With HSE06-D3(BJ)//r2SCAN+rVV10, we obtain for the reaction O-H* + Ru(EtCp)2 → O-Ru(EtCp)* + EtCpH (Ru(EtCp)2 = bis(ethylcyclopentadienyl)ruthenium) at a full inhibitor layer of bis(dimethylamino)dimethylsilane (bound by SiMe2(NMe2)2 + H* → SiC4H12N* + C2H7N; 2.0 per nm²) on β-Si3N4(0001) with 6.0 OH and 6.0 NH per nm² (1.50 nm² cell) (remark: not checked against measurements; from a constrained structure, not a true saddle; the slab has a lower form) a ΔE_TS (vs. separated reactants) of 3.77 eV, an activation energy from the adsorbed state of 4.44 eV and a change in transition-state energy due to the inhibitor (inhibited − uninhibited, most favorable site on each) of 2.80 eV. With r2SCAN+rVV10, we obtain for bis(ethylcyclopentadienyl)ruthenium adsorbed on a full inhibitor layer of (dimethylamino)trimethylsilane (bound by SiMe3(NMe2) + H* → SiC3H9* + C2H7N; 2.5 per nm²) on α-cristobalite SiO2(101) surface with a single-silanol density of 4.9 nm⁻² (simulation cell cross-section 1.63 nm²) a smallest separation between an Ru atom of the molecule and an H atom of an inhibitor of 3.02 Å, a height of the precursor's Ru relative to the undisturbed layer's topmost non-H atom of 2.0 Å and a total Bader charge of the adsorbed molecule of 0.02 e. Calculations on N at the [1-100](11-24) STGB in hcp Ru (tilt axis [1-100], boundary plane (11-24)) (solute coverage of one atom per 0.65 nm²) with RPBE (remark: only its sign in r2SCAN was checked against measurements) yield an effect of solute on work of separation, per solute atom, Rice-Wang (positive = cohesion-enhancing, negative = embrittling), without solute rearrangement to other surface sites of -1.11 eV. Calculations on a Ga atom (neighbours O at 1.81, 1.85, 1.89 and 1.92 Å; nearest metal Ga at 3.08 Å; 2.67 Å from the defect) at interstitial H (charge +1; as a hydroxyl; nearest metals Ga at 2.5 Å, Ga at 2.6 Å, In at 2.7 Å, Ga at 2.7 Å and In at 2.9 Å) in amorphous indium gallium oxide with an atomic In:Ga ratio of 1:2 with DFT-r2SCAN (remark: not checked against measurements; a learned potential made the glass; includes a lasting rearrangement of the glass; without the cell's charged background, about 0.2 eV higher per unit of positive charge; with the core hole its sign may differ) yield an initial-state Ga 1s core-level binding energy shift relative to the Ga average in the defect-free film of 0.37 eV and a ΔE_B(Ga 1s, initial state) with respect to the same site in the defect-free cell of 0.48 eV. With DFT-r2SCAN, we obtain for an O atom (bonded to 1 In and 2 Ga; 1.79 Å from the defect) at interstitial H (charge +1; as a hydroxyl; nearest metals Ga at 2.4 Å, In at 2.7 Å, In at 2.8 Å, Ga at 3.1 Å and Ga at 3.3 Å) in amorphous indium gallium oxide with an atomic In:Ga ratio of 1:1 (remark: such values missed their lab check; a learned potential made the glass) a ¹⁷O quadrupole coupling C_Q (eQV_zz/h) of 4.23 MHz and an electric field gradient asymmetry parameter of 0.46. Calculations on a rhombohedral-stacked MoSe2 bilayer in the AbA BcB configuration (P_⊥ = 1 GPa, sites bottom → top, anions uppercase) with DFT (LDA) (remark: not checked against measurements) yield a vdW gap d_vdW (atomic plane to atomic plane) of 2.929 Å, an electrostatic potential difference (vacuum above minus vacuum below) of -84.4 mV, a rigid-layer shear mode frequency of 23.4 cm⁻¹, a rigid-layer LBM frequency of 36.5 cm⁻¹, an energy difference between the two topmost valence bands at K of 96 meV and an interlayer electrostatic potential difference (top minus bottom, averaged over each layer's atoms) of -79.4 mV. With DFT-r2SCAN, we obtain for Ta-site V in amorphous Ta4N5 (averaged over the different sites) (remark: not checked against measurements; a learned potential made the glass; some hops differ from the host atom's; sites were chosen for an easy hop of the host's atom) a dopant–vacancy pair binding energy, adjacent Ta vacancy, positive if attractive of -0.28 eV and an excess activation energy of vacancy-mediated hopping over Ta's own (hop barrier difference less vacancy binding) of -0.05 eV. Calculations on the gas-phase reaction Ta(NtBu)(OMe)3 → Ta(NtBu)(OMe)2 + OMe with CCSD(T)//PBE0-D3(BJ) (remark: not checked against measurements) yield a bond dissociation enthalpy (BDE) at 298 K of 478.1 kJ/mol. With transition-state theory on r2SCAN+rVV10, we obtain for Mo(CO)6 adsorbed on a full inhibitor layer of 2,2,6,6-tetramethyl-3,5-heptanedione (enol) (bound by Hthd → C11H19O2* + ½ H2; 1.3 per nm²), less one molecule per cell, on Mo(110) (clean surface) (10 Pa gas pressure, 1.54 nm² cell) (remark: not checked against measurements; the adsorbed molecule has taken so much charge that it has all but reacted; with estimated vibrations) a log10 of the equilibrium site occupancy (fraction of sites) by the intact molecule at 250 °C, neglecting reactions of 0.0. Calculations on a Sn_Al substitutional defect at the Σ5 (310)[001] symmetric tilt GB in CuAl2 (θ) (solute coverage of one atom per 0.91 nm²) with DFT-PBEsol (remark: not checked against measurements) yield a minimum segregation energy over all sites, relative to a substitutional site in bulk CuAl2 (negative if bound) of -0.25 eV. With a mean-field microkinetic model on rev-vdW-DF2 (worse than guessing on published processes), we obtain for thermal ALD of RuSi on Ru/Si-terminated CsCl-type RuSi(110) from RuH2(PF3)4, then SiH3Cl (doses: 10 Pa for 2 s then 100 Pa for 10 s, with 5 s purges) (remark: this model missed its lab check; growth from the precursor alone may be false; some by-products' volatility is assumed; saturation is unsure, as dense layers rebuild the surface; unlimited, CVD-like growth from an endless supply of gas, off the film's composition, with solid RuP favoured) a net per-cycle Ru growth at 200 °C of 0.92 atoms/nm² and a net per-cycle Si growth at 200 °C of 0.00 atoms/nm². With DFT-PBEsol, we obtain for rutile TiO2 with 3 Zr for Ti in 8 formula units (one quasi-random cell, stress-free, space group Cm, the ideal rutile cell's axes a ≤ b) (remark: not checked against measurements) a lattice parameter a of 4.701 Å, a lattice constant b of 4.707 Å, a length of lattice vector c of 3.055 Å, a V_cell/Z of 33.81 Å3 and a largest cell-angle deviation Δθ_max from 90° of 0.2 °. With transition-state theory on r2SCAN+rVV10, we obtain for the reaction C5H7O2* + H2O → Hacac + OH* at a full inhibitor layer of acetylacetone (enol) (bound by Hacac → C5H7O2* + ½ H2; 3.4 per nm²) on bare (100) face of TiN (10 Pa gas pressure, 1.78 nm² cell) (remark: this method missed its lab check on layers' densities and losses; no saddle was found) a log10 of the probability of reaction per gas-surface collision at 250 °C of -6.1. Calculations on the reaction O-H* + MoO2Cl2 → O-MoO2Cl* + HCl (first ligand exchange) on hydroxylated m-HfO2(001) with 7.6 bridging OH groups per nm² (periodic surface cell, 1.06 nm²) with transition-state theory on ωB97M-V//r2SCAN+rVV10 (remark: r2SCAN+rVV10 missed its lab check on barriers; a lower path may exist) yield a log₁₀ of the first-order rate constant for reaction from the adsorbed state, in s⁻¹, at 100 °C of -9.8, a log₁₀ of the first-order rate constant for reaction from the adsorbed state, in s⁻¹, at 200 °C of -4.7, a log₁₀ of the first-order rate constant for reaction from the adsorbed state, in s⁻¹, at 300 °C of -1.4 and a log₁₀ of the first-order rate constant for reaction from the adsorbed state, in s⁻¹, at 400 °C of 0.9. Calculations on C(O) in wurtzite zinc oxide in P63mc (1×10^20 uncharged defects per cm³, each with 2 unpaired electrons) with HSE06 (partly with r2SCAN force constants) + T-matrix and Boltzmann transport (remark: the same calculation in r2SCAN missed its lab check; leaves out scattering by the defect's spin or reorientation; the change in the bonds probably reaches beyond the atoms calculated; from a small supercell, whose images affect the defect strongly) yield an in-plane (⊥ c) lattice thermal conductivity at 300 K of 31.9 W/mK and a c-axis lattice thermal conductivity κ_L at 300 K of 34.8 W/mK. Calculations on the gas-phase dissociative ionization e⁻ + iPrCpH → iPrCp⁺ (rearranged) + H + 2 e⁻ (parent molecule: 1-isopropylcyclopentadiene) with PBE0-D3(BJ)//ωB97X-D3(BJ) yield a reaction threshold energy from thermochemistry at 0 K of 10.27 eV. Calculations on V_O defect in the interface region of Al2O3 on GaN(0001) (2.9 Å into amorphous Al2O3 from interface 2 (N face, (000-1), of GaN), site bonded to 3 Al) with DFT-r2SCAN (remark: one site in one model; a metastable level in HSE06; includes a wider rearrangement of the stack; a lower structure may be missing; the same calculation in HSE06 missed its lab check) yield a (+2/+1) charge transition level above the VBM of GaN of 1.30 eV. Calculations on IrYSi in Pnma (DFT-r2SCAN optimised structure, b_0 < a_0 < c_0) with r2SCAN + SOC + Boltzmann transport with a constant mean free path (remark: the same calculation in r2SCAN missed its lab check; the mean Hall coefficient's sign depends on the scattering that is assumed) yield an ordinary Hall coefficient R_0 at 295 K in a weak field parallel to a (negative for electron-like carriers) of 3.07 ×10⁻¹⁰ m³/C, a low-field ordinary Hall constant at 295 K for a field applied along the b direction (positive if hole-like) of 2.24 ×10⁻¹⁰ m³/C, an ordinary weak-field Hall coefficient at 295 K with the field along the c axis (negative for electron-like carriers) of -8.26 ×10⁻¹⁰ m³/C and an ordinary Hall coefficient R_0 in the weak-field limit at 295 K, averaged over directions (negative for electron-like carriers) of -0.985 ×10⁻¹⁰ m³/C. Calculations on the reaction NH2* + H* → NH3(g) (recombinative desorption) at two neighbouring top atoms (Ga-NH2 and Ga-H) on otherwise hydrogen-covered GaN (0001) face with a single In atom incorporated at the closest equivalent outermost-layer site not directly bonded to the reaction center (0.75 ML H coverage, 1.05 nm² surface cell) with transition-state theory on HSE06-D3(BJ)//r2SCAN+rVV10 (remark: r2SCAN+rVV10 missed its lab check on barriers; the products lie above the transition state) yield a log10 of the rate constant in s⁻¹ at 700 °C of 5.4, a log10 of the rate constant in s⁻¹ at 900 °C of 6.6 and a log10 of the rate constant in s⁻¹ at 1100 °C of 7.5. With TASK, we obtain for defect complex of an oxygen vacancy and an added hydrogen atom near the a-HfO2/a-In3GaZn2O8 heterointerface (0.5 angstroms inside the In3GaZn2O8 (amorphous) from interface 1) (remark: one site in one model; shallow levels aren't counted; the passivant doesn't stay bonded at the defect) a stable defect charge at E_F − E_V = 0, with E_V that of a-In3GaZn2O8 of 3 e and a q(E_F = E_CBM), a-In3GaZn2O8 of 1 e. Calculations on the reaction Mo(PhEt)2 → C16H19Mo* + H* (by C-H scission; Mo(PhEt)2 = bis(ethylbenzene)molybdenum) at a full inhibitor layer of butanethiol (bound by BuSH → C4H9* + S* + ½ H2; 2.7 per nm²) on W(110) (clean surface) (simulation cell cross-section 1.48 nm²) with rev-vdW-DF2//r2SCAN+rVV10 (remark: not checked against measurements; a structure isn't fully relaxed; the inhibitors move aside, over an unknown barrier) yield a ΔE_r for forming the adsorbed products from the non-interacting reactants of -0.20 eV. Calculations on Ge(Si)–N(Si) in diamond cubic silicon (charge 0, spin 1/2, about C3v symmetry, nucleus: Ge with 3 Si at 2.37 Å, part of the defect and with the most spin) with r2SCAN on HSE06 geometries (remark: sensitive to the k-mesh) yield an integrated spin magnetization in the atom's Voronoi volume of 0.485 electrons. Calculations on the four-layer ABAB-stacked (hexagonal) inclusion on (111) in GaAs (gallium arsenide) in F-43m (both interfaces combined) with LDA on r2SCAN geometries (remark: not checked against measurements) yield a planar fault energy of 107 mJ/m². With ωB97M-V/SMD//B3LYP-D4, we obtain for the attack of aqueous F⁻, accompanied by NH4⁺, on SiO2 (modeled by the Si(OH)3-OSi(OH)3 cluster) with rupture of the Si–O bond (explicit solvation by 3 extra waters, 1 molar etchant in preassociated form, associative channel) (remark: this method missed its lab check) a Gibbs free energy barrier at 25 °C (largest rise from the reactants or any preceding minimum) of 46.9 kJ/mol and a log10 k (Eyring, per bond, k in s⁻¹, 25 °C, 1 M preassociated etchant) of 4.6.